wurtzite MgTe; M08-HX; calculated max. energy gap near EF 5.433 eV; calculated energy gap between occupied and unoccupied states 5.433 eV; vs experiment: band gap = 3.49 eV (β, wurtzite, direct)
HfSeHBr (space group R3m); DFT (LDA); electron effective mass m* 0.58 mₑ
GaP (space group P42/mnm), As substituting for P, 1 in 16; DFT-PBEsol; substitution energy E_sub 0.21 eV
In3Al2NP4 (space group Cm), Hg substituting for Al (next to 4 P), 1 in 6; DFT-r2SCAN; calculated energy gap between occupied and unoccupied states 0.000 eV
body-centered cubic V, substitutional titanium impurity, sublattice concentration 1/32; DFT-r2SCAN; electronic DOS in a window of about ±0.4 eV centered on the Fermi energy 1.595 states/eV per atom
FePdSb4 (iron palladium antimonide) (space group #14), (001) surface, film 12.8 angstroms in thickness; DFT-PBEsol; electronic DOS in a window of about ±0.2 eV centered on the Fermi energy 0.547 states/eV per atom
Al5NAs4 (space group Cm), (010) surface, 3.8 Å film; DFT-r2SCAN; specific surface energy 0.58 J/m2
Pb2Sn4Se5Te (space group #156), neutral selenium monovacancy (site 4 of 5), 36 atoms/cell; DFT-HSE06 (remark: doubtful: the cells may differ in a second way, such as a distortion that only some of them made, so their differences needn't come from the stated change); calculated max. energy gap near EF 0.422 eV; calculated energy gap between occupied and unoccupied states 0.422 eV